{"formula": "pristine (110) face of RuAl", "case": "ordered monolayer of the phosphonic acid C4H11O3P (R-PO(OH)2 → RPO3H* + ½ H2, R = butyl), coverage 3.99 molecules nm⁻², 1 per surface cell", "xc": "rev-vdW-DF2", "remark": "this kind of calculation missed its lab check; r2SCAN+rVV10's magnetism here may be an artefact", "d_SAM (top uncoated-surface atom to top adsorbate atom, excl. H) [Å]": 6.8}
{"formula": "pristine (10-10) face of GaN", "case": "ordered monolayer of the phosphonic acid C11H25O4P (R-PO(OH)2 → RPO3H* + H*, R = 11-hydroxyundecyl, H* on a surface anion), coverage 2.43 molecules nm⁻², 2 per surface cell", "xc": "rev-vdW-DF2", "remark": "this kind of calculation missed its lab check; protons moved, so the layer isn't quite the equation's product", "d_SAM (top uncoated-surface atom to top adsorbate atom, excl. H) [Å]": 9.0}
{"formula": "adsorbate-free monoclinic WO₃(001) surface", "case": "ordered monolayer of the thiol C7H8S (R-SH → RS* + H*, R = benzyl, H* on a surface anion), coverage 3.69 molecules nm⁻², 2 per surface cell", "xc": "rev-vdW-DF2", "remark": "this kind of calculation missed its lab check; protons moved, so the layer isn't quite the equation's product", "d_SAM (top uncoated-surface atom to top adsorbate atom, excl. H) [Å]": 5.2}